formula & symmetry & functional & volume per atom [Å³ per atom] \\
\hline
rhombohedral AgScS$_2$ & #166 & r2SCAN & 19.4 \\